DFT results

When Sn on Ga's site with added H near the interface of amorphous Al2O3 on amorphous InGaZnO4 (6.9 Å into the amorphous InGaZnO4 from interface 1) is calculated with DFT-r2SCAN (remark: one site in one model; includes a wider rearrangement of the stack; not checked against measurements), the H dissociation energy to interstitial H 4.7 Å into a-InGaZnO$_{4}$, E$_{F}$ at the VBM of a-InGaZnO$_{4}$ is 0.11 eV, the H dissociation energy to interstitial H 4.7 Å into a-InGaZnO$_{4}$, E$_{F}$ at mid-gap of a-InGaZnO$_{4}$ is 0.11 eV and the E$_{B}$, positive when bound, relative to interstitial H 4.7 Å deep in amorphous InGaZnO$_{4}$, E$_{F}$ = E$_{CBM}$ of amorphous InGaZnO$_{4}$ is 0.11 eV.